Within r²SCAN, of the electrons alone, Cd2 Cl3 (space group C2/m) is found to have a birefringence Δn of 0.282 and a refractive index n of 1.853. MgAuGa (space group P-62m) (wavelength: 633, thickness: 10) was studied in PBEsol, from the optical spectrum, where its ħω_p (Drude) equals 5.82 eV. Ca1 Pt1 Sr3 (space group Pm-3m) was studied in DFT-r2SCAN, where its cell volume per atom equals 43.1 Å3/atom. Within Boltzmann equation in r²SCAN, skutterudite IrSb3 is found to have an off-diagonal share of the lattice thermal conductivity at 300 K from r2SCAN Boltzmann transport of 1 %, a r2SCAN direction-averaged lattice thermal conductivity κL at 300 K of 17.3 W m⁻¹ K⁻¹, a κL,max/κL,min at 300 K (r2SCAN, BTE) of 1.00, a smallest eigenvalue of the κL tensor at 300 K (r2SCAN-BTE) of 17.26 W m⁻¹ K⁻¹ and a mean relative phonon linewidth at 300 K (BTE, r2SCAN) of 0.2 %. Experimentally, it has a thermal conductivity of 8.91 W/(m K) (300 K). CsCl-type MgTl was studied in PBEsol with the coupling to phonons, where its Sommerfeld constant γ equals 3.10 mJ/(mol K²). Al2 Ir1 Rh2 Zn1 (space group P-3m1) was studied in DFT-r2SCAN, where its line resistivity at 8 nm linewidth and 300 K (square cross-section, r2SCAN) equals 18.3 μΩ-cm. Within DFT-PBEsol, La1 Y1 (space group Fd-3m) is found to have an ωln of 8.8 meV, a London penetration depth λL in the clean limit of 90 nm, a ξ_clean of 27 nm, a superconducting gap variation over the Fermi surface of 34 % and a product λ⟨ω²⟩ of EPC constant and mean square phonon frequency of 97 meV². Within DFT-HSE06, SbS3F5 (space group C2) is found to have a theoretical Eg^dir of 1.45 eV. Te1 Ti3 (space group Pm-3m) was studied in DFT-r2SCAN, where its ρ_calc equals 6.36 g/cc, its ΔE vs. competing phases equals 107 meV atom⁻¹, its E_coh equals 4.41 eV per atom and its DOS at EF equals 0.87 per eV per atom. Ba3 F4 Sb1 (space group P4/mmm) was studied in r²SCAN+rVV10, where its smallest principal plasma frequency equals 0.03 eV, its ωp (maximum over directions) equals 3.59 eV, its RMS Fermi velocity vF,rms equals 7.82 10⁵ m/s, its resistivity–mean free path product equals 44.6 10⁻¹⁶ Ω m², its resistivity times electron mean free path along the axis where the product is smallest equals 29.7 10⁻¹⁶ Ω m² and its signed spin polarisation of the current (majority +, minority −) equals 0.0 %. Within DFT-r2SCAN, Au1 Cs2 (space group Cmcm) is found to have a cell volume per atom of 69.7 Å3/atom. Within r²SCAN+rVV10, K1 Lu2 Te6 (space group P4mm) is found to have an energy width of the hyperbolic regime of 1.90 eV, a chroma of 29, a CIE L* of 71, a color coordinate a* of 15, a CIELAB b* of 25 and a minimum ħω_p over polarizations of 0.06 eV. Within DFT-HSE06, Bi2 O4 Sr1 (space group I4/mmm) is found to have a theoretical Eg^dir of 1.93 eV, a ρ_calc of 7.23 g/cc and a ΔE vs. competing phases of 85 meV atom⁻¹. In experiments on Bi2 O4 Sr1 (C2/m), the density is 7.392 g/cm³ (from XRD lattice parameters). orthorhombic SiS2 was studied in vdW-DF-cx, where its magnetic moment per atom equals 0.00 μB per atom. AlB2-type NbB2 was studied in time-dependent r²SCAN, where its main EELS peak energy (TDDFT) equals 24.3 eV. F1 In1 O1 (space group Pmn21) was studied in an independent-particle absorption spectrum (r²SCAN+rVV10, shifted to HSE06's gap), where its optical anisotropy Δn (589 nm) equals 0.079, its index of refraction at 589 nm equals 1.81 and its theoretical blueshift of the optical absorption onset from the electronic band gap equals 0.14 eV. Within DFT-r2SCAN, Ba3Cu (space group P-6m2) is found to have a cell volume per atom of 51.4 Å3/atom. Within Slack's formula on r²SCAN+rVV10's elastic constants, Bi2AuGeSe5 (space group P2/m) is found to have a lattice thermal conductivity estimated with the Slack equation at 300 K of 1.2 W m⁻¹ K⁻¹. C1 V2 (space group Pbcn) was studied in DFT-r2SCAN, where its RMS Fermi velocity vF,rms equals 2.37 10⁵ m/s. Within DFT-r2SCAN, Mn2 Pt1 Zn1 (space group I4/mmm) is found to have a maximum magnetic moment on an individual atom of 3.97 Bohr magnetons, a Js of 0.00 T, a magnitude of the spin polarization at the Fermi level of 0.0 % and an energy of the lowest non-ferromagnetic order relative to the ferromagnetic state of -72.4 meV per magnetic atom. Sr3PbO4 (space group Pm-3m) was studied in r²SCAN, averaged at 300 K, where its average effective mass of holes equals 0.20 m0. Br2 Hg3 (space group C2/m) was studied in r²SCAN+D4, where its ΔEf equals -0.39 eV per atom. Within DFT-PBEsol, Li3Ba4Ge3As2 (space group Pmm2) is found to have a ΔEf of -0.75 eV per atom. Ba2ZnBr6 (space group R-3) was studied in DFT-r2SCAN, where its ΔEf equals -1.98 eV per atom.